Computed values

P_Si defect near the polar-face SiO2/4H-SiC interface, 0.8 Å deep in 4H-SiC, interface 1, Si-face (0001) 4H-SiC/SiO2 | HSE06 (remark: one site in one model; shallow levels aren't counted) | stable charge state in the p-type limit (EF at the top of the 4H-SiC valence band) 1 e | stable charge state at the CBM of 4H-SiC -1 e